{"compound": "amorphous Ge29S64Te7", "method": "r2SCAN+rVV10", "remark": "a learned potential made the glass", "harmonic heat capacity (500 K) [J/(g K)]": 0.472, "harmonic heat capacity (600 K) [J/(g K)]": 0.478}
{"compound": "amorphous C58Si42 at 2.608 g/cm³", "method": "r2SCAN+rVV10", "remark": "a learned potential made the glass", "harmonic heat capacity (500 K) [J/(g K)]": 1.05, "harmonic heat capacity (600 K) [J/(g K)]": 1.12}
{"compound": "a-SiO₂–ZnO–P₂O₅ (83.3 mol% SiO₂, 12.5 mol% ZnO, 4.2 mol% P₂O₅)", "method": "r2SCAN+rVV10", "remark": "a learned potential made the glass; the cells have voids", "harmonic heat capacity (100 K) [J/(g K)]": 0.265, "harmonic heat capacity (150 K) [J/(g K)]": 0.402, "harmonic heat capacity (200 K) [J/(g K)]": 0.517, "harmonic heat capacity (250 K) [J/(g K)]": 0.613, "harmonic heat capacity (300 K) [J/(g K)]": 0.694, "harmonic heat capacity (400 K) [J/(g K)]": 0.818}
{"compound": "a-ZrO₂–TiO₂–Bi₂O₃ (69.5 mol% ZrO₂, 23.5 mol% TiO₂, 7 mol% Bi₂O₃)", "method": "r2SCAN+rVV10", "remark": "a learned potential made the glass", "harmonic heat capacity (100 K) [J/(g K)]": 0.173, "harmonic heat capacity (150 K) [J/(g K)]": 0.269, "harmonic heat capacity (200 K) [J/(g K)]": 0.344, "harmonic heat capacity (250 K) [J/(g K)]": 0.398, "harmonic heat capacity (300 K) [J/(g K)]": 0.437, "harmonic heat capacity (400 K) [J/(g K)]": 0.487}
{"compound": "amorphous C57Si24B13H6 at 2.002 g/cm³", "method": "r2SCAN+rVV10", "remark": "a learned potential made the glass", "harmonic heat capacity (100 K) [J/(g K)]": 0.203, "harmonic heat capacity (150 K) [J/(g K)]": 0.382, "harmonic heat capacity (200 K) [J/(g K)]": 0.553, "harmonic heat capacity (250 K) [J/(g K)]": 0.706, "harmonic heat capacity (300 K) [J/(g K)]": 0.839, "harmonic heat capacity (400 K) [J/(g K)]": 1.05}
{"compound": "Fe₅₆Nb₁₆Ta₁₂Si₁₆ metallic glass (at.%)", "method": "DFT (r2SCAN)", "remark": "a learned potential made the glass", "harmonic heat capacity (500 K) [J/(g K)]": 0.333, "harmonic heat capacity (600 K) [J/(g K)]": 0.337}
{"compound": "a-Ge₃₀Sb₂₁Se₂₆S₂₃ (at.%)", "method": "r2SCAN+rVV10", "remark": "a learned potential made the glass", "harmonic heat capacity (100 K) [J/(g K)]": 0.221, "harmonic heat capacity (150 K) [J/(g K)]": 0.267, "harmonic heat capacity (200 K) [J/(g K)]": 0.291, "harmonic heat capacity (250 K) [J/(g K)]": 0.304, "harmonic heat capacity (300 K) [J/(g K)]": 0.311, "harmonic heat capacity (400 K) [J/(g K)]": 0.320}
{"compound": "amorphous Fe71B24W5", "method": "DFT (r2SCAN)", "remark": "a learned potential made the glass", "harmonic heat capacity (500 K) [J/(g K)]": 0.453, "harmonic heat capacity (600 K) [J/(g K)]": 0.462}
{"compound": "a-Ta₂O₅–HfO₂–Al₂O₃ (43.3 mol% Ta₂O₅, 42.5 mol% HfO₂, 14.2 mol% Al₂O₃)", "method": "r2SCAN+rVV10", "remark": "a learned potential made the glass", "harmonic heat capacity (500 K) [J/(g K)]": 0.369, "harmonic heat capacity (600 K) [J/(g K)]": 0.384}
{"compound": "Co₆₄Ta₂₀Hf₁₆ metallic glass (at.%)", "method": "DFT (r2SCAN)", "remark": "a learned potential made the glass", "harmonic heat capacity (100 K) [J/(g K)]": 0.156, "harmonic heat capacity (150 K) [J/(g K)]": 0.196, "harmonic heat capacity (200 K) [J/(g K)]": 0.214, "harmonic heat capacity (250 K) [J/(g K)]": 0.224, "harmonic heat capacity (300 K) [J/(g K)]": 0.230, "harmonic heat capacity (400 K) [J/(g K)]": 0.235}
{"compound": "a-C₁₃H₁₂N₅Si₇₀ (density 2.350 g/cm³)", "method": "r2SCAN+rVV10", "remark": "a learned potential made the glass", "harmonic heat capacity (100 K) [J/(g K)]": 0.263, "harmonic heat capacity (150 K) [J/(g K)]": 0.437, "harmonic heat capacity (200 K) [J/(g K)]": 0.579, "harmonic heat capacity (250 K) [J/(g K)]": 0.687, "harmonic heat capacity (300 K) [J/(g K)]": 0.769, "harmonic heat capacity (400 K) [J/(g K)]": 0.877}
{"compound": "a-Sb₄₀P₉Se₅₁ (at.%)", "method": "r2SCAN+rVV10", "remark": "a learned potential made the glass", "harmonic heat capacity (100 K) [J/(g K)]": 0.201, "harmonic heat capacity (150 K) [J/(g K)]": 0.233, "harmonic heat capacity (200 K) [J/(g K)]": 0.247, "harmonic heat capacity (250 K) [J/(g K)]": 0.255, "harmonic heat capacity (300 K) [J/(g K)]": 0.260, "harmonic heat capacity (400 K) [J/(g K)]": 0.265}